NbTaK2O6 (No. 225), neutral vacant K site, 40 atoms per supercell by rSCAN (remark: doubtful) → total spin moment ms of the cell 0.290 Bohr magnetons, largest local spin magnetic moment μ_spin 0.014 Bohr magnetons